{"compound": "amorphous Ga-Zn-O with Ga:Zn = 5:1", "system": "O atom (bonded to 3 Ga; 2.61 Å from the defect) at interstitial H (charge -1; as H on metal; nearest metals Ga at 1.6 Å, Ga at 1.7 Å, Ga at 2.8 Å, Ga at 3.0 Å and Ga at 3.1 Å)", "method": "HSE06 on r2SCAN geometries", "remark": "such values missed their lab check; a learned potential made the glass; usually not the lowest form at this charge", "¹⁷O quadrupolar coupling constant C_Q [MHz]": 5.83}
{"compound": "amorphous In-Ga oxide (In:Ga = 3:1)", "system": "O atom (bonded to 4 In at 2.02 to 2.24 Å), defect-free, quenched sample 6", "method": "DFT-r2SCAN", "remark": "such values missed their lab check; a learned potential made the glass", "¹⁷O quadrupolar coupling constant C_Q [MHz]": -2.35, "EFG tensor asymmetry": 0.59}
{"compound": "amorphous In-Ga oxide (In:Ga = 1:2)", "system": "O atom (bonded to 3 Ga; 2.47 Å from the defect) at an O vacancy holding two H (charge +2; as one H on metal and a hydroxyl; the missing O was bonded to 2 Ga; nearest metals Ga at 1.8 Å, Ga at 2.0 Å, Ga at 2.7 Å, In at 3.3 Å and In at 3.5 Å)", "method": "LAK on r2SCAN geometries", "remark": "such values missed their lab check; a learned potential made the glass", "¹⁷O quadrupolar coupling constant C_Q [MHz]": 3.95}
{"compound": "amorphous In-Zn-O with In:Zn = 1:2", "system": "O atom (bonded to 4 Zn; 2.78 Å from the defect) at interstitial H (charge +1; as a hydroxyl; nearest metals Zn at 2.4 Å, Zn at 2.5 Å, Zn at 2.6 Å, Zn at 2.7 Å and In at 2.7 Å)", "method": "HSE06 on r2SCAN geometries", "remark": "such values missed their lab check; a learned potential made the glass", "¹⁷O quadrupolar coupling constant C_Q [MHz]": 4.67}
{"compound": "amorphous In₂O₃", "system": "O atom (bonded to 4 In; 2.72 Å from the defect) at an O vacancy (charge 0; the missing O was bonded to 4 In; nearest metals In at 1.8 Å, In at 1.9 Å, In at 2.2 Å, In at 2.9 Å and In at 3.5 Å)", "method": "HSE06 on r2SCAN geometries", "remark": "such values missed their lab check; a learned potential made the glass; it may ionize in a larger cell", "¹⁷O quadrupolar coupling constant C_Q [MHz]": 2.89}
{"compound": "amorphous oxide with a metal composition of In:Ga:Zn = 1:3:2", "system": "O atom (bonded to 1 In, 2 Ga and 1 Zn; to 1 In, 1 Ga and 1 Zn without the defect; 3.70 Å from the defect) at an O vacancy holding one H (charge -1; as H on metal; the missing O was bonded to 2 Ga and 2 Zn; nearest metals Ga at 1.8 Å, Zn at 2.2 Å, Ga at 2.4 Å, Zn at 3.3 Å and Ga at 3.6 Å)", "method": "LAK on r2SCAN geometries", "remark": "such values missed their lab check; a learned potential made the glass; metals trap two of the electrons, and in HSE06 such forms are almost never as stable as charge +1", "¹⁷O quadrupolar coupling constant C_Q [MHz]": 3.05}
{"compound": "amorphous In-Ga-Zn oxide (In:Ga:Zn = 4:1:1)", "system": "O atom (bonded to 1 In, 1 Ga and 1 Zn at 1.82 to 2.23 Å), defect-free, quenched sample 7", "method": "DFT-r2SCAN", "remark": "such values missed their lab check; a learned potential made the glass", "¹⁷O quadrupolar coupling constant C_Q [MHz]": 5.95, "EFG tensor asymmetry": 0.67}
{"compound": "amorphous Ga-Zn oxide (Ga:Zn = 2:1)", "system": "O atom (bonded to 1 Ga and 2 Zn; 3.89 Å from the defect) at an O vacancy with two H 3.4 and 5.8 Å away (charge +2; as one H on metal and a hydroxyl; the missing O was bonded to 2 Ga and 1 Zn; the metals nearest to the vacant site are Ga at 1.7 Å, Ga at 2.0 Å, Zn at 2.2 Å, Ga at 3.3 Å and Zn at 3.4 Å)", "method": "DFT-r2SCAN", "remark": "such values missed their lab check; a learned potential made the glass; includes a lasting rearrangement of the glass", "¹⁷O quadrupolar coupling constant C_Q [MHz]": 5.43, "EFG tensor asymmetry": 0.24}
{"compound": "a-InGaZnO₄ (cooling rate 3 K/ps)", "system": "O atom (bonded to 1 In, 1 Ga and 1 Zn; 3.64 Å from the defect) at an O vacancy (charge +2; the missing O was bonded to 2 In and 2 Zn; nearest metals Zn at 2.1 Å, In at 2.2 Å, In at 2.3 Å, Zn at 2.5 Å and Ga at 2.7 Å)", "method": "HSE06 on r2SCAN geometries", "remark": "such values missed their lab check; a learned potential made the glass; includes a lasting rearrangement of the glass", "¹⁷O quadrupolar coupling constant C_Q [MHz]": 3.83}
{"compound": "amorphous Ga₂O₃", "system": "O atom (bonded to 3 Ga; 3.69 Å from the defect) at an O vacancy (charge 0; the missing O was bonded to 3 Ga; nearest metals Ga at 1.5 Å, Ga at 1.6 Å, Ga at 2.1 Å, Ga at 3.2 Å and Ga at 3.4 Å)", "method": "LAK on r2SCAN geometries", "remark": "such values missed their lab check; a learned potential made the glass", "¹⁷O quadrupolar coupling constant C_Q [MHz]": 6.37}
{"compound": "amorphous oxide with a metal composition of In:Ga:Zn = 1:1:4", "system": "O atom (bonded to 1 In and 3 Zn; 2.75 Å from the defect) at an O vacancy holding one H (charge +1; as H on metal; the missing O was bonded to 1 In and 3 Zn; nearest metals Zn at 1.8 Å, Zn at 1.8 Å, Zn at 2.0 Å, In at 2.4 Å and Ga at 3.6 Å)", "method": "DFT-r2SCAN", "remark": "such values missed their lab check; a learned potential made the glass", "¹⁷O quadrupolar coupling constant C_Q [MHz]": 3.95, "EFG tensor asymmetry": 0.45}
{"compound": "amorphous Ga-Zn-O with Ga:Zn = 1:5", "system": "O atom (bonded to 1 Ga and 3 Zn at 1.85 to 2.11 Å), pristine, quenched model 3", "method": "DFT-r2SCAN", "remark": "such values missed their lab check; a learned potential made the glass", "¹⁷O quadrupolar coupling constant C_Q [MHz]": -2.95, "EFG tensor asymmetry": 0.42}
{"compound": "amorphous In-Ga-O with In:Ga = 1:5", "system": "O atom (bonded to 3 Ga; 1.68 Å from the defect) at interstitial H (charge +1; as a hydroxyl; nearest metals Ga at 2.5 Å, Ga at 2.6 Å, In at 2.8 Å, Ga at 2.8 Å and Ga at 2.8 Å)", "method": "LAK on r2SCAN geometries", "remark": "such values missed their lab check; a learned potential made the glass; includes a lasting rearrangement of the glass", "¹⁷O quadrupolar coupling constant C_Q [MHz]": 3.06}
{"compound": "amorphous In-Zn-O with In:Zn = 5:1", "system": "O atom (bonded to 4 In; 2.83 Å from the defect) at interstitial H (charge -1; as H on metal; nearest metals In at 1.9 Å, In at 2.0 Å, Zn at 2.7 Å, In at 2.9 Å and In at 3.5 Å)", "method": "HSE06 on r2SCAN geometries", "remark": "such values missed their lab check; a learned potential made the glass; usually not the lowest form at this charge; includes a lasting rearrangement of the glass", "¹⁷O quadrupolar coupling constant C_Q [MHz]": 3.25}
{"compound": "amorphous Ga-Zn-O with Ga:Zn = 1:2", "system": "O atom (bonded to 2 Ga and 2 Zn; 2.58 Å from the defect) at interstitial H (charge -1; as H on metal; nearest metals Zn at 1.6 Å, Zn at 1.7 Å, Ga at 2.7 Å, Zn at 3.0 Å and Ga at 3.5 Å)", "method": "LAK on r2SCAN geometries", "remark": "such values missed their lab check; a learned potential made the glass; usually not the lowest form at this charge; includes a lasting rearrangement of the glass", "¹⁷O quadrupolar coupling constant C_Q [MHz]": -2.03}
{"compound": "amorphous oxide with a metal composition of In:Ga:Zn = 2:3:1", "system": "O atom (bonded to 2 In, 1 Ga and 1 Zn; 3.36 Å from the defect) at interstitial H (charge -1; as H on metal; nearest metals In at 1.8 Å, Ga at 1.9 Å, In at 2.5 Å, Zn at 2.6 Å and In at 3.2 Å)", "method": "DFT-r2SCAN", "remark": "such values missed their lab check; a learned potential made the glass; usually not the lowest form at this charge", "¹⁷O quadrupolar coupling constant C_Q [MHz]": -3.31, "EFG tensor asymmetry": 0.60}
{"compound": "amorphous Ga-Zn-O with Ga:Zn = 1:1", "system": "O atom (bonded to 2 Ga and 1 Zn at 1.86 to 2.01 Å), pristine, quenched model 6", "method": "DFT-r2SCAN", "remark": "such values missed their lab check; a learned potential made the glass", "¹⁷O quadrupolar coupling constant C_Q [MHz]": 4.80, "EFG tensor asymmetry": 0.23}
{"compound": "amorphous oxide with a metal composition of In:Ga:Zn = 10:1:1", "system": "O atom (bonded to 2 In and 1 Ga at 1.82 to 2.13 Å), pristine, quenched model 5", "method": "HSE06 on r2SCAN geometries", "remark": "such values missed their lab check; a learned potential made the glass", "¹⁷O quadrupolar coupling constant C_Q [MHz]": 5.99}
{"compound": "amorphous In-Ga-O with In:Ga = 2:1", "system": "O atom (bonded to 2 In and 1 Ga at 1.84 to 2.13 Å), pristine, quenched model 8", "method": "DFT-r2SCAN", "remark": "such values missed their lab check; a learned potential made the glass", "¹⁷O quadrupolar coupling constant C_Q [MHz]": 6.15, "EFG tensor asymmetry": 0.25}
{"compound": "amorphous In-Zn oxide (In:Zn = 2:1)", "system": "O atom (bonded to 4 In; 3.91 Å from the defect) at an O vacancy (charge +2; the missing O was bonded to 3 In; nearest metals In at 2.3 Å, In at 2.3 Å, In at 2.4 Å, Zn at 3.1 Å and In at 3.6 Å)", "method": "HSE06 on r2SCAN geometries", "remark": "such values missed their lab check; a learned potential made the glass", "¹⁷O quadrupolar coupling constant C_Q [MHz]": -2.32}
{"compound": "amorphous oxide with a metal composition of In:Ga:Zn = 2:1:1", "system": "O atom (bonded to 2 In and 2 Zn; 3.05 Å from the defect) at an O vacancy (charge 0; the missing O was bonded to 3 In and 1 Zn; nearest metals In at 1.8 Å, Zn at 2.1 Å, In at 2.3 Å, In at 2.3 Å and Ga at 3.3 Å)", "method": "LAK on r2SCAN geometries", "remark": "such values missed their lab check; a learned potential made the glass; the sign means little, as η is near 1", "¹⁷O quadrupolar coupling constant C_Q [MHz]": -2.01}
{"compound": "amorphous oxide with a metal composition of In:Ga:Zn = 1:1:2", "system": "O atom (bonded to 2 In and 2 Zn; 3.68 Å from the defect) at an O vacancy holding two H (charge +2; as one H on metal and a hydroxyl; the missing O was bonded to 1 Ga and 2 Zn; nearest metals Ga at 1.9 Å, Zn at 2.0 Å, Zn at 2.5 Å, Ga at 3.3 Å and Zn at 3.4 Å)", "method": "HSE06 on r2SCAN geometries", "remark": "such values missed their lab check; a learned potential made the glass", "¹⁷O quadrupolar coupling constant C_Q [MHz]": 3.57}
{"compound": "amorphous In-Zn oxide (In:Zn = 1:5)", "system": "O atom (bonded to 2 In and 2 Zn at 2.00 to 2.26 Å), defect-free, quenched sample 4", "method": "DFT-r2SCAN", "remark": "such values missed their lab check; a learned potential made the glass", "¹⁷O quadrupolar coupling constant C_Q [MHz]": -2.70, "EFG tensor asymmetry": 0.18}
{"compound": "amorphous In-Zn-O with In:Zn = 1:3", "system": "O atom (bonded to 1 In and 3 Zn; to 1 In and 4 Zn without the defect; 3.80 Å from the defect) at an O vacancy with one H 4.1 Å away (charge -1; as H on metal; the missing O was bonded to 1 In and 3 Zn; the metals nearest to the vacant site are In at 1.4 Å, Zn at 1.8 Å, Zn at 2.1 Å, Zn at 2.7 Å and Zn at 3.3 Å)", "method": "HSE06 on r2SCAN geometries", "remark": "such values missed their lab check; a learned potential made the glass; it may ionize in a larger cell; metals trap two of the electrons, and in HSE06 such forms are almost never as stable as charge +1", "¹⁷O quadrupolar coupling constant C_Q [MHz]": 2.44}